Calculated properties

When a Fe–H defect pair (Feᵢ–Hᵢ) in Si (silicon) (charge +2, spin 3/2, about Cs symmetry, nucleus: Si with 4 Si at 2.34 to 2.36 Å, 4.54 Å from the atom with the most spin) is calculated with DFT-HSE06, the spin density integrated over the atom's Voronoi cell is 0.010 electrons, the PAW-sphere s spin population of the atom is 0.001 electrons, the PAW-sphere p spin population of the atom is 0.004 electrons and the d-projected spin magnetization within the atom's PAW sphere is 0.001 electrons. We ran DD-PBE0 on HSE06 geometries on Mo substituting for Hf in m-hafnium oxide (charge -3, spin 1/2, about C1 symmetry, nucleus: Mo with 5 O at 2.04 to 2.27 Å and 1 Hf at 2.74 Å, part of the defect and with the most spin) (remark: this charge is never the stable one) and found that its spin density integrated over the atom's Voronoi cell is 0.985 electrons. When a P–H defect pair (P_Si–Hᵢ) in 4H-silicon carbide (4H polytype, charge +1, spin 1/2, on the hexagonal site of Si, about C3v symmetry, nucleus: Si with 4 C at 1.86 to 1.93 Å, 2.65 Å from the atom with the most spin, mean of 3 alike) is calculated with PBEsol on HSE06 geometries (remark: this charge is never the stable one), the spin density integrated over the atom's Voronoi cell is 0.035 electrons.